r²SCAN+SOC gives Sn_In (14-fold site) in rhombohedral ordered Sr0.5Ca0.5LaIn2 in R-3m (1 in 16) a density of states within about 0.4 eV of the Fermi energy of 0.606 states/eV per atom.
DFT (LDA) gives tetragonal Sr2ScAu4Ga3 in P-4m2 a density of states within about 0.4 eV of the Fermi energy of 0.587 states/eV per atom.
DFT-PBEsol gives Cd_Au (11-fold site) in hexagonal Au4Ag7 in P-6m2 (1 in 16) a density of states within about 0.4 eV of the Fermi energy of 0.288 states/eV per atom.
r²SCAN+SOC gives Cd_Al (site 2 of 3) in tetragonal La2PtCu3Al4 in P-4m2 (1 in 16) a density of states within about 0.4 eV of the Fermi energy of 0.610 states/eV per atom.
DFT-PBEsol predicts that V_Nb⁰ (site 4 of 6) in orthorhombic ordered NbAs0.125P0.875 in Amm2 (32-atom cell) has a density of states within about 0.4 eV of the Fermi energy of 0.441 states/eV per atom.
DFT-r2SCAN predicts that tetragonal Co3Se4 (tricobalt tetraselenide) in I41/amd has a density of states within about 0.4 eV of the Fermi energy of 0.713 states/eV per atom.
In experiments on V2O3 (R-3c), the ordered moment is 1.2 μB (for V). rMS-RPBEl predicts that corundum-type vanadium sesquioxide in R-3c has a density of states within about 0.4 eV of the Fermi energy of 0.430 states/eV per atom, a spin polarization near EF of 98.18 % and a largest on-site spin moment of 1.912 μB.
DFT-PBEsol predicts that V_Mg⁰ (next to 10 Mg, 1 Si and 1 Zn) in hexagonal Mg14ZnSi in P-6m2 (32-atom cell) has a density of states within about 0.4 eV of the Fermi energy of 0.410 states/eV per atom.
r²SCAN+rVV10 predicts that antiperovskite Ni3ZnC has a density of states within about 0.4 eV of the Fermi energy of 0.680 states/eV per atom.
r²SCAN+SOC predicts that GaGeSb in R-3m has a density of states within about 0.4 eV of the Fermi energy of 0.090 states/eV per atom.
HSEsol predicts that tetragonal ordered LaNi2Sb0.5As1.5 in P-4m2 has a density of states within about 0.4 eV of the Fermi energy of 0.381 states/eV per atom.
HSEsol predicts that Nb substituting for Sc in ScAg2Sb in P4/mmm (1 in 8) has a density of states within about 0.4 eV of the Fermi energy of 0.257 states/eV per atom.
DFT-r2SCAN predicts that monoclinic Ti8C4O3 in C2/m has a density of states within about 0.4 eV of the Fermi energy of 0.410 states/eV per atom.
DFT-r2SCAN predicts that Hf_La (8-fold site) in monoclinic La4CuO7 in C2/m (1 in 12) has a density of states within about 0.4 eV of the Fermi energy of 0.095 states/eV per atom.
MS0 gives Sn substituting for W in W in Im-3m (1 in 54) (remark: doubtful) a density of states within about 0.4 eV of the Fermi energy of 0.518 states/eV per atom.
HSE12s predicts that H_i⁰ in rhombohedral Ti3Hf2C2N3 in R-3m (40-atom cell) has a density of states within about 0.4 eV of the Fermi energy of 0.252 states/eV per atom.
rev-vdW-DF2 predicts that Sb substituting for S (site 4 of 7) in NbW3S7Se in Cm (1 in 14) has a density of states within about 0.4 eV of the Fermi energy of 0.286 states/eV per atom.
DFT (LDA) predicts that B_C in hexagonal CaC6 in P63/mmc (2.08% B) has a density of states within about 0.4 eV of the Fermi energy of 0.200 states/eV per atom.
GAM predicts that Zr5Ge3 in Fmmm has a density of states within about 0.4 eV of the Fermi energy of 0.894 states/eV per atom.
r²SCAN+SOC gives triclinic YHf2Zr3N6 in P-1 a density of states within about 0.4 eV of the Fermi energy of 0.294 states/eV per atom.
DFT-HSE06 predicts that tetragonal YRuPdSi2 in I-4m2 has a density of states within about 0.4 eV of the Fermi energy of 0.302 states/eV per atom.
DFT-r2SCAN gives monoclinic Ag8Al7Sn in C2/m (close pair) a density of states within about 0.4 eV of the Fermi energy of 0.277 states/eV per atom.
DFT-r2SCAN gives Pd substituting for Cr in Cr2AlC MAX phase in P63/mmc (1 in 16) (remark: doubtful) a density of states within about 0.4 eV of the Fermi energy of 0.548 states/eV per atom, a spin polarization near EF of 18.72 %, a total magnetic moment per cell of 13.81 μB and a largest on-site spin moment of 1.888 μB.
DFT-HSE06 predicts that Zr_Al in trigonal Co2AlSi2 in P-3m1 (1 in 9) has a density of states within about 0.4 eV of the Fermi energy of 0.219 states/eV per atom.